Relaxed structures from a DFT study of a Si vacancy near the interface of Al2O3 on 4H-SiC(0001)

They can include metastable forms and reference structures, such as a clean host or a free molecule. Learned potentials proposed many of the starting structures, and made any amorphous part.

A periodic cell (Al100C150H8O162Si149, charge -1, net moment 3 μB), relaxed in HSE06:
569
Lattice="10.6706 11.0892 0 -11.5242 11.0892 0 0.2194 0.2714 24.2736" pbc="T T T"
C -3.358 11.877 0.128
C 7.74 11.878 0.125
C -0.781 3.075 0.226
C -3.793 3.738 0.216
C -4.621 6.647 0.23
C 0.426 8.2 0.21
C -5.521 9.619 0.188
C 5.576 9.619 0.183
C -1.208 14.163 0.227
C -4.221 14.827 0.218
C -7.252 15.519 0.183
C 3.845 15.52 0.181
C -5.049 17.736 0.229
C 0.001 19.29 0.21
C 0.047 0.083 0.291
C -7.677 7.509 0.282
C 3.42 7.508 0.277
C -2.429 8.903 0.257
C -8.519 10.472 0.276
C 2.578 10.471 0.272
C -0.381 11.171 0.29
C -6.36 12.599 0.324
C 4.737 12.599 0.319
C -2.855 19.993 0.255
C 2.205 2.329 0.376
C 1.281 5.228 0.369
C -1.646 5.97 0.432
C 1.778 13.418 0.373
C 0.854 16.317 0.371
C -2.073 17.06 0.431
Si -2.499 2.512 0.797
Si -6.368 6.183 0.775
Si 4.729 6.184 0.775
Si -4.212 8.392 0.8
Si 6.884 8.393 0.798
Si -5.049 11.346 0.812
Si 6.048 11.346 0.81
Si -2.927 13.602 0.799
Si 5.171 14.351 0.85
Si 0.449 1.832 0.89
Si -3.375 5.44 0.91
Si 1.695 7.007 0.871
Si -7.186 9.202 0.91
Si 3.911 9.202 0.907
Si -10.233 9.892 0.889
Si 0.864 9.891 0.887
Si -2.106 10.672 0.861
Si 8.991 10.673 0.861
Si 0.023 12.92 0.888
Si -5.926 14.352 0.853
Si -3.803 16.53 0.909
Si 1.268 18.097 0.872
Si 2.626 4.048 1.008
Si -1.192 7.692 0.995
Si -8.044 12.154 0.991
Si 3.054 12.153 0.988
Si 2.199 15.136 1.006
Si -1.619 18.782 0.993
Si -0.399 4.733 1.06
Si -0.827 15.822 1.06
C -2.502 2.516 2.723
C -6.369 6.219 2.709
C 4.729 6.219 2.708
C -4.198 8.431 2.717
C 6.9 8.432 2.712
C -5.062 11.379 2.729
C 6.035 11.38 2.724
C -2.931 13.604 2.728
C 5.168 14.354 2.749
C 0.484 1.798 2.782
C -3.372 5.464 2.792
C 1.743 6.96 2.774
C -1.222 7.7 2.846
C -7.214 9.2 2.781
C 3.882 9.199 2.776
C -10.19 9.919 2.778
C 0.907 9.92 2.775
C -2.082 10.661 2.757
C 9.016 10.661 2.755
C -8.059 12.142 2.832
C 3.038 12.142 2.828
C 0.057 12.886 2.78
C -5.929 14.353 2.756
C -3.8 16.552 2.79
C 1.316 18.051 2.776
C -1.648 18.79 2.843
C 2.61 4.02 2.852
C -0.385 4.735 2.888
C 2.184 15.108 2.85
C -0.813 15.824 2.888
Si -1.236 1.296 3.398
Si -2.107 4.227 3.437
Si -5.086 4.989 3.392
Si 3.041 5.756 3.422
Si -2.943 7.197 3.411
Si -5.918 7.942 3.361
Si 5.179 7.943 3.363
Si -8.918 8.686 3.414
Si 2.18 8.685 3.413
Si -0.802 9.435 3.421
Si -3.787 10.156 3.38
Si 7.309 10.156 3.381
Si -6.76 10.905 3.417
Si 4.338 10.904 3.417
Si -9.776 11.641 3.422
Si 1.324 11.64 3.422
Si -1.661 12.386 3.396
Si -4.638 13.112 3.369
Si 6.46 13.113 3.364
Si -7.618 13.874 3.44
Si 3.48 13.871 3.438
Si -2.535 15.318 3.437
Si -5.513 16.082 3.394
Si 2.614 16.843 3.418
Si -3.37 18.286 3.408
Si -1.233 20.524 3.422
Si 0.904 3.505 3.466
Si 0.057 6.473 3.466
Si 0.477 14.594 3.464
Si -0.373 17.563 3.465
C -1.232 1.296 5.296
C 0.909 3.505 5.338
C -2.093 4.24 5.32
C -5.081 4.993 5.287
C 3.042 5.74 5.312
C 0.057 6.468 5.339
C -2.942 7.206 5.3
C -5.924 7.945 5.269
C 5.173 7.945 5.265
C -8.913 8.684 5.305
C 2.184 8.683 5.295
C -0.801 9.435 5.306
C -3.791 10.158 5.278
C 7.306 10.158 5.273
C -6.775 10.903 5.301
C 4.323 10.903 5.294
C -9.769 11.64 5.308
C 1.33 11.641 5.307
C -1.658 12.386 5.294
C -4.646 13.115 5.275
C 6.453 13.121 5.259
C -7.626 13.864 5.319
C 3.472 13.862 5.318
C 0.481 14.595 5.336
C -2.522 15.329 5.32
C -5.508 16.083 5.29
C 2.614 16.828 5.308
C -0.373 17.558 5.337
C -3.366 18.292 5.288
C -1.23 20.524 5.307
Si 0.474 1.779 5.939
Si 2.618 4.012 5.942
Si -0.381 4.74 5.947
Si -3.372 5.481 5.925
Si -6.349 6.227 5.924
Si 4.75 6.235 5.933
Si -1.232 7.707 5.93
Si -4.222 8.438 5.917
Si 6.868 8.444 5.924
Si -7.202 9.176 5.921
Si 3.908 9.18 5.935
Si 0.912 9.913 5.936
Si -2.088 10.66 5.918
Si 9.002 10.659 5.925
Si -5.068 11.391 5.913
Si 6.027 11.384 5.915
Si -8.059 12.135 5.927
Si 3.044 12.13 5.93
Si 0.051 12.868 5.937
Si -2.947 13.607 5.927
Si 8.145 13.604 5.932
Si -5.914 14.359 5.921
Si 5.186 14.352 5.923
Si 2.192 15.097 5.938
Si -0.809 15.828 5.946
Si -3.8 16.577 5.929
Si 1.334 18.05 5.945
Si -1.666 18.796 5.934
Si 0.477 21.003 5.933
Si 1.766 6.967 5.954
C 6.053 11.531 7.74
C 0.484 1.777 7.82
C 2.617 4.004 7.826
C -0.378 4.738 7.827
C -3.361 5.489 7.805
C 4.749 6.224 7.821
C 1.761 6.945 7.836
C -1.231 7.709 7.805
C 6.979 8.333 7.754
C -4.226 8.44 7.803
C 3.761 9.142 7.771
C -7.207 9.179 7.815
C 0.903 9.914 7.818
C -2.094 10.662 7.801
C 9.01 10.661 7.808
C -5.079 11.387 7.797
C -8.059 12.136 7.808
C 3.034 12.14 7.81
C 0.052 12.869 7.818
C -2.952 13.605 7.813
C 8.154 13.612 7.818
C -5.912 14.359 7.807
C 5.18 14.371 7.809
C 2.189 15.097 7.82
C -0.807 15.828 7.825
C -3.789 16.568 7.809
C 4.322 17.321 7.811
C 1.338 18.042 7.826
C -1.649 18.8 7.809
C 0.486 20.997 7.815
Si -0.812 3.005 8.432
Si -1.656 5.989 8.443
Si -4.637 6.712 8.45
Si 0.482 8.183 8.45
Si -2.518 8.934 8.434
Si 8.564 8.942 8.447
Si -8.486 10.417 8.45
Si -0.376 11.136 8.43
Si -3.385 11.879 8.436
Si 7.705 11.864 8.444
Si -6.347 12.632 8.422
Si 4.75 12.618 8.426
Si -9.331 13.368 8.446
Si 1.767 13.368 8.442
Si -1.242 14.094 8.433
Si -7.195 15.591 8.44
Si 3.901 15.592 8.435
Si -2.088 17.082 8.441
Si 0.051 19.269 8.448
Si -0.803 22.222 8.434
Si 1.33 5.228 8.462
Si 6.453 6.722 8.466
Si 3.484 7.467 8.465
Si -5.5 9.665 8.455
Si 2.63 10.417 8.456
Si -4.209 14.866 8.452
Si 6.886 14.864 8.453
Si 0.904 16.317 8.455
Si 3.04 18.544 8.45
C -0.821 2.991 10.309
C -1.641 6.006 10.314
C -4.632 6.71 10.332
C 0.484 8.17 10.345
C -2.525 8.942 10.311
C 8.577 8.939 10.324
C -0.375 11.124 10.311
C -3.409 11.873 10.331
C 7.697 11.878 10.339
C -6.347 12.645 10.293
C 4.747 12.651 10.297
C -1.256 14.08 10.312
C -7.194 15.581 10.335
C 3.901 15.587 10.329
C -2.064 17.093 10.314
C 3.03 18.539 10.346
C 0.061 19.256 10.341
C -0.795 22.208 10.317
C 1.326 5.208 10.371
C 3.457 7.449 10.363
C -5.513 9.658 10.359
C -8.487 10.43 10.355
C 2.604 10.434 10.36
C -9.324 13.374 10.356
C 1.768 13.378 10.352
C -4.2 14.886 10.366
C 6.898 14.892 10.372
C 0.904 16.3 10.358
C -5.053 17.786 10.354
C 5.59 9.666 10.635
Si 0.475 1.765 10.894
Si 2.628 4.009 10.943
Si -0.414 4.726 10.941
Si 4.765 6.226 10.948
Si 0.904 9.893 10.944
Si -2.1 10.661 10.899
Si 8.996 10.655 10.905
Si 3.06 12.161 10.948
Si 0.045 12.856 10.893
Si -2.971 13.593 10.891
Si 8.136 13.595 10.887
Si -5.899 14.36 10.913
Si 5.193 14.364 10.915
Si 2.2 15.099 10.938
Si -0.831 15.818 10.935
Si 4.338 17.315 10.936
Si 0.48 20.974 10.947
Si -3.314 5.55 11.029
Si 1.755 6.926 10.966
Si -1.239 7.728 10.954
Si -4.223 8.426 10.99
Si 6.887 8.411 11.019
Si -7.221 9.17 10.95
Si 3.864 9.175 10.974
Si -5.123 11.385 10.973
Si 5.984 11.416 10.995
Si -8.034 12.161 10.956
Si -3.729 16.625 11.034
Si 1.328 18.013 10.96
Si -1.662 18.815 10.954
H 0.501 1.719 12.369
H 4.728 6.185 12.44
H 0.066 12.809 12.369
H 4.308 17.291 12.426
O -0.548 4.646 12.521
O -2.024 10.745 12.533
O 9.084 10.724 12.541
O -0.921 15.746 12.519
O 2.788 4.024 12.626
O 1.834 6.881 12.632
O -1.352 7.907 12.607
O 6.959 8.22 12.616
O -4.187 8.298 12.589
O -7.349 9.259 12.605
O 3.686 9.28 12.643
O 0.87 9.704 12.592
O -5.354 11.43 12.602
O -7.887 12.255 12.635
O 3.195 12.264 12.626
O -3.096 13.533 12.554
O 8.029 13.528 12.554
O -5.903 14.289 12.587
O 5.179 14.299 12.589
O 2.356 15.118 12.622
O 1.416 17.965 12.624
O -1.75 18.973 12.613
O 0.465 20.771 12.593
O -3.117 5.731 12.655
O 5.775 11.579 12.655
O -3.471 16.743 12.673
Al -2.985 7.428 13.54
Al -6.855 10.834 13.466
Al 4.233 10.888 13.492
Al -7.485 14.016 13.545
Al 3.601 14.01 13.54
Al 2.039 8.523 13.648
Al -2.179 15.222 13.634
Al -3.362 18.486 13.569
Al -1.745 4.044 13.656
Al -0.938 9.451 13.672
Al -1.97 12.149 13.74
Al 6.467 13.374 13.692
Al 1.595 19.577 13.661
Al -1.344 20.516 13.676
Al 9.148 12.111 13.752
Al -4.615 13.463 13.751
Al 2.556 5.436 13.921
Al 2.121 16.508 13.923
O -0.756 2.588 14.137
O -1.218 13.723 14.132
O -0.648 11.128 14.42
O 10.483 11.102 14.414
O -3.37 3.736 14.567
O -2.398 8.903 14.608
O -8.373 10.138 14.597
O 2.716 10.179 14.623
O -3.574 12.122 14.597
O 7.55 12.096 14.611
O 4.67 13.011 14.626
O -6.38 13.061 14.635
O -3.786 14.863 14.594
O -2.789 19.971 14.624
O 3.937 4.404 14.726
O 2.883 7.096 14.721
O 3.502 15.481 14.726
O 2.451 18.169 14.722
O 0.489 8.815 14.767
O 0.067 19.867 14.773
Al -10.007 11.028 14.877
Al 1.064 11.033 14.875
O -9.502 12.741 14.904
O 1.561 12.749 14.895
O 1.273 4.542 14.95
O 0.836 15.635 14.956
O -1.757 16.322 15.046
Al 0.714 2.789 15.059
O -1.33 5.171 15.052
O -5.958 10.488 15.142
O 5.148 10.47 15.145
Al 0.257 13.886 15.052
O -3.448 6.809 15.232
O -3.886 17.903 15.249
Al -3.139 5.113 15.694
Al -3.561 16.223 15.726
Al -4.415 11.19 15.777
Al 6.683 11.183 15.785
Al 0.141 5.475 15.964
Al -0.286 16.575 15.975
Al -7.281 9.621 16.065
Al 3.812 9.623 16.067
Al -2.942 8.378 16.21
Al -6.787 12.463 16.234
Al 4.302 12.459 16.245
Al -3.367 19.469 16.221
Al -7.088 15.48 16.413
Al 4.006 15.474 16.411
Al 2.83 7.165 16.475
Al 2.411 18.251 16.477
O -0.136 2.39 16.643
O 0.958 6.894 16.591
Al 0.372 8.626 16.585
O -10.518 10.663 16.628
O 0.57 10.669 16.632
O -0.583 13.485 16.641
O 0.545 17.98 16.617
Al -0.052 19.708 16.597
O -6.57 8.011 16.822
O 4.519 8.011 16.831
O -8.789 8.881 16.85
O -5.305 15.467 16.768
O 5.79 15.458 16.753
O 2.3 8.882 16.852
O -3.734 10.015 16.89
O 7.368 10.012 16.898
O -5.13 12.474 16.894
O 5.965 12.474 16.888
O -7.632 11.124 17.029
O 3.47 11.119 17.048
O -1.391 8.465 17.147
O -7.48 13.859 17.132
O 3.613 13.858 17.135
O -1.815 19.545 17.161
O -2.225 5.056 17.311
O 3.241 5.535 17.26
O -2.635 16.158 17.32
O 2.822 16.623 17.263
Al 0.234 0.939 17.562
O 0.341 4.709 17.631
Al -0.203 12.034 17.558
O -0.083 15.796 17.635
Al -1.064 3.568 17.747
O -3.808 7.449 17.708
Al -4.685 14.037 17.698
Al 6.419 14.037 17.687
O -4.236 18.54 17.718
Al -1.491 14.662 17.757
Al -9.179 10.435 17.862
Al 1.91 10.438 17.863
O -3.004 13.725 18.097
O 8.099 13.711 18.085
Al -5.469 7.785 18.199
Al 5.623 7.783 18.203
Al 1.874 5.163 18.411
Al -2.469 6.464 18.352
O -9.684 12.179 18.385
O 1.405 12.185 18.384
Al 1.449 16.256 18.411
Al -2.887 17.569 18.363
O -1.454 11.239 18.539
O 9.657 11.229 18.544
O 0.576 9.06 18.634
Al -8.251 13.194 18.572
Al 2.842 13.195 18.576
O 0.157 20.151 18.634
Al -3.965 10.314 18.677
Al 7.127 10.308 18.684
O -5.547 9.483 18.889
O 5.546 9.481 18.893
Al -1.202 9.052 18.97
Al -1.623 20.153 18.981
O -0.475 2.627 19.242
O 2.369 3.548 19.198
O -0.904 13.72 19.247
O 1.943 14.641 19.202
O -8.393 9.986 19.35
O -1.288 7.227 19.411
O 2.692 9.992 19.355
Al 8.72 12.549 19.398
Al -2.381 12.556 19.402
O 5.733 14.549 19.359
O -5.368 14.551 19.367
O -1.708 18.325 19.426
O -5.738 6.462 19.515
O 5.356 6.46 19.518
O 6.943 11.897 19.548
O -6.928 12.275 19.485
O 4.167 12.276 19.487
O -2.902 9.304 19.613
O 8.196 9.305 19.618
O -4.157 11.899 19.55
O 1.692 6.426 19.683
Al -6.785 10.466 19.677
Al 4.304 10.466 19.673
O 1.269 17.518 19.685
O -2.971 5.507 19.765
Al 1.778 8.418 19.844
O -3.396 16.603 19.768
Al 1.356 19.506 19.844
Al -4.628 5.115 19.947
Al -5.053 16.208 19.949
Al 1.005 2.837 20.118
Al 0.578 13.927 20.119
Al -5.614 13.142 20.461
Al 5.485 13.141 20.456
O -7.722 8.12 20.621
O 3.373 8.121 20.615
Al -1.673 6.288 20.922
Al -2.098 17.38 20.929
O -0.891 9.696 20.97
O -1.316 20.787 20.968
Al -6.669 6.886 21.064
Al 4.425 6.888 21.065
O -10.013 12.459 21.053
O 1.084 12.459 21.053
O 0.679 4.176 21.2
O -1.915 12.244 21.205
O 9.184 12.244 21.203
O 0.252 15.267 21.202
Al 1.503 5.809 21.429
Al -2.582 9.188 21.414
Al 8.516 9.188 21.417
O -6.588 10.319 21.441
O 4.508 10.318 21.438
Al 1.078 16.898 21.43
O 1.367 9.083 21.529
Al -0.378 11.352 21.5
Al 10.72 11.352 21.503
O 0.943 20.176 21.528
O 3.421 5.468 21.61
O -7.11 13.643 21.615
O 3.989 13.645 21.612
O 2.996 16.558 21.609
O -0.08 6.842 21.729
O -2.819 7.398 21.71
O -0.503 17.932 21.735
O -3.245 18.489 21.717
O -4.653 5.146 21.783
O -4.324 13.428 21.793
O 6.774 13.429 21.79
O -5.078 16.235 21.785
O -5.37 7.872 21.86
O 5.727 7.872 21.857
O -1.853 4.695 22.017
Al 3.025 9.327 22.047
O -3.835 10.356 21.972
O 7.262 10.357 21.971
O -2.279 15.785 22.019
Al -8.071 9.328 22.05
Al -8.547 12.532 22.14
Al 2.553 12.532 22.136
Al -3.271 12.029 22.386
Al 7.826 12.03 22.385
Al -3.442 3.956 22.525
Al -0.014 8.526 22.533
Al -5.35 9.589 22.498
Al 5.746 9.591 22.495
Al -3.869 15.046 22.526
Al -0.437 19.616 22.533
Al -4.211 6.783 22.576
Al -7.587 15.153 22.629
Al 3.511 15.153 22.628
Al -4.641 17.873 22.576
Al -0.26 4.218 22.744
Al -0.686 15.308 22.746
O -8.339 10.963 23.048
O 2.756 10.962 23.044
O -7.562 8.059 23.145
O 3.533 8.054 23.139
O -1.746 9.139 23.133
O -2.168 20.234 23.131
O 2.606 2.816 23.195
O 1.223 5.266 23.229
O -11.139 11.439 23.152
O -0.048 11.435 23.151
O 2.18 13.905 23.192
O 0.798 16.354 23.231
H -6.166 12.866 23.504
H 4.932 12.866 23.499
H -1.375 6.29 23.617
H -1.802 17.378 23.617
